DFT results

We ran r2SCAN+D3(BJ) on HfOI2 (R3m) (at 1.5 GPa) and found that its onset of strong absorption (10 per μm) is 2.962 eV, its reflectance at 589 nm is 24.39 %, its refractive index at 589 nm is 2.945, its extinction coefficient at 589 nm is 0.126, its refractive index at 193 nm is 2.090 and its extinction coefficient at 193 nm is 1.343. We ran HSE06 hybrid DFT on MgCdHg₂Se₄ (R3m) (R3m order with 30% unlike pairs) and found that its density is 6.202 g/cm³, its mean distance to the nearest neighbour is 2.634 Å, its lattice constant a is 4.330 Å and its lattice constant c is 84.46 Å. We ran r2SCAN meta-GGA on TiMo₃W₂PtCu (Pm) and found that its mean distance from the Cu site to its 12 nearest neighbours is 2.766 Å. We ran r2SCAN0 on CH₃Cl (Cmc2₁) (at 3 GPa) and found that its calculated band gap is 8.38 eV. When Ag9Pt (Pmmm) is calculated with DFT-LDA (remark: doubtful: the k-mesh, or the interpolation on it, may be too coarse), the density of states within about 0.2 eV of the Fermi level is 0.320 states/eV per atom. We ran r2SCAN meta-GGA on Cs₂LiCoF₆ (P3̄m1) and found that its largest spin moment on one atom is 3.105 μB. When SrCo₄P₃ (P4/mmm) (on the lattice of SrRh4P3) is calculated with HSEsol, the density of states within about 0.2 eV of the Fermi level is 0.286 states/eV per atom. When MnNi₅Ag₆ (Immm) is calculated with rMS-RPBEl, the density of states within about 0.4 eV of the Fermi level is 0.901 states/eV per atom, the spin polarisation near the Fermi level is -44.54 % and the largest spin moment on one atom is 4.037 μB. When Hf₃BN₂ (Immm) is calculated with PET-OMAD-S (machine-learned potential), the energy of formation is -1.55 eV/atom. When GaB2NP2 (P3m1) is calculated with HSE06 hybrid DFT, the energy of formation is -0.49 eV/atom. When Sc₄Zr₂Al₂SiC (I4/mmm) (-2.4% uniaxial strain along [100]) is calculated with PET-OMat-S (machine-learned potential), the energy relative to the unstrained cell is 4.464 meV/atom and the uniaxial stress, positive in tension is -2.870 GPa. We ran GGA-PBEsol on Mg₂PdCu₃ (R3̄m) and found that its volume is 14.6 Å³/atom. We ran PET-OMat-S (machine-learned potential) on CaFe₄Sb₁₂ (Im3̄) and found that its volume is 22.8 Å³/atom. We ran HSEsol on Sc₂OsPd (P4/mmm) and found that its bulk modulus is 152 GPa. When Ti₄Mn₃Rh (P4/mmm) (-1.5% uniaxial strain along [110]) is calculated with AM05, the density of states within about 0.2 eV of the Fermi level is 0.861 states/eV per atom. We ran GGA-PBEsol on ordered In₀.₆₂₅Ga₀.₃₇₅As (Pm) and found that its volume is 26.1 Å³/atom.